First-principles data

Task: estimate the r2SCAN result for orthorhombic ordered In₀.₂₅Ga₀.₇₅As₀.₅Sb₀.₅ [Amm2] (under 6 GPa).
Answer: average volume per atom 25.0 Å³ per atom

Task: estimate the PBEsol+DMFT result for rhombohedral calcium ruthenium lead oxide (CaRuPb₂O₆) [R3̄].
Answer: largest local d moment surviving at long times in the paramagnet 1.268 μ_B and largest unscreened (instantaneous) d-shell local moment 2.039 μ_B

Task: estimate the PBEsol result for CsLiHgS2 [I-4m2].
Answer: enthalpy of formation -0.93 eV/atom

Task: estimate the rVV10 result for Hf2ZrSSe5 [P3m1].
Answer: elastic tensor component C13 11.52 GPa, elastic tensor component C33 43.38 GPa, elastic tensor component C44 10.93 GPa and Voigt-Reuss-Hill Poisson ratio ν_VRH 0.237